Pd15CuIn4 [P4/mmm] / DFT-r2SCAN / distance between the nearest palladium and copper atoms: 2.70 Å / shortest Pd–Pd distance: 2.70 Å / distance between the nearest palladium and indium atoms: 2.81 Å
monoclinic Mn₁₇Zr₂ [Cm] / DFT-r2SCAN / shortest Mn–Mn distance: 2.45 Å / distance between the nearest zirconium and manganese atoms: 3.01 Å
triclinic Cs₂Mo₂O₅(HAsO₄)₂·H₂O [P-1] / DFT-r2SCAN / distance between the nearest hydrogen and oxygen atoms: 0.97 Å / distance between the nearest arsenic and oxygen atoms: 1.66 Å / distance between the nearest molybdenum and oxygen atoms: 1.70 Å / distance between the nearest cesium and oxygen atoms: 3.02 Å
orthorhombic Cr₂NpGe₂ [Immm] / DFT-r2SCAN / distance between the nearest chromium and germanium atoms: 2.54 Å / shortest Ge–Ge distance: 2.54 Å / distance between the nearest neptunium and germanium atoms: 3.13 Å
orthorhombic ScYSb₂ [Pmmn] / r2SCAN+rVV10 / distance between the nearest scandium and antimony atoms: 2.93 Å / distance between the nearest yttrium and antimony atoms: 3.03 Å
monoclinic C₇H₄N₂O₂S₂ [P2₁/c] / r2SCAN+rVV10 / distance between the nearest hydrogen and nitrogen atoms: 1.03 Å / distance between the nearest carbon and hydrogen atoms: 1.08 Å / distance between the nearest oxygen and nitrogen atoms: 1.23 Å / distance between the nearest carbon and nitrogen atoms: 1.35 Å / shortest C–C distance: 1.38 Å / distance between the nearest carbon and sulfur atoms: 1.66 Å
monoclinic Ca₂MgWO₆ (calcium magnesium tungstate) [C2/m] / DFT-r2SCAN / distance between the nearest tungsten and oxygen atoms: 1.92 Å / distance between the nearest magnesium and oxygen atoms: 2.04 Å / distance between the nearest calcium and oxygen atoms: 2.31 Å
monoclinic C₅H₈N₄O [P2₁/c] / r2SCAN+rVV10 / distance between the nearest hydrogen and nitrogen atoms: 1.01 Å / distance between the nearest carbon and hydrogen atoms: 1.09 Å / distance between the nearest carbon and nitrogen atoms: 1.16 Å / distance between the nearest carbon and oxygen atoms: 1.25 Å / shortest C–C distance: 1.39 Å
tetragonal LaSeS [I4/mmm] / DFT-r2SCAN / distance between the nearest lanthanum and sulfur atoms: 2.93 Å / shortest Se–Se distance: 2.93 Å
tetragonal CuTa₄Ge [P4/mcc] / DFT-r2SCAN / shortest Cu–Cu distance: 2.53 Å / shortest Ge–Ge distance: 2.53 Å / distance between the nearest tantalum and copper atoms: 2.62 Å
orthorhombic PtIrHf [Cmcm] / DFT-r2SCAN / distance between the nearest hafnium and platinum atoms: 2.63 Å / shortest Ir–Ir distance: 2.74 Å
orthorhombic Rb₅O₂Br [Cmcm] / r2SCAN+rVV10 / distance between the nearest rubidium and oxygen atoms: 2.61 Å / distance between the nearest rubidium and bromine atoms: 3.44 Å
monoclinic URh₂Tl₂S₆ [C2/m] / DFT-r2SCAN / distance between the nearest rhodium and sulfur atoms: 2.41 Å / distance between the nearest uranium and sulfur atoms: 2.67 Å / distance between the nearest thallium and sulfur atoms: 3.17 Å
rhombohedral GaPdO₂ [R-3m] / DFT-r2SCAN / distance between the nearest gallium and oxygen atoms: 1.97 Å / distance between the nearest palladium and oxygen atoms: 2.02 Å
monoclinic Ni₃PaB₄O₁₂ [C2] / r2SCAN+U / distance between the nearest boron and oxygen atoms: 1.33 Å / distance between the nearest nickel and oxygen atoms: 1.97 Å / distance between the nearest protactinium and oxygen atoms: 2.22 Å
triclinic C₁₃H₈Cl₂N₆O₂ [P-1] / r2SCAN+rVV10 / distance between the nearest hydrogen and nitrogen atoms: 1.02 Å / distance between the nearest carbon and hydrogen atoms: 1.08 Å / distance between the nearest oxygen and nitrogen atoms: 1.22 Å / shortest N–N distance: 1.28 Å / distance between the nearest carbon and nitrogen atoms: 1.33 Å / shortest C–C distance: 1.37 Å